Computed values

Ca3Pd4In2 in C2/m, no. 12 by r²SCAN => bulk modulus 63 GPa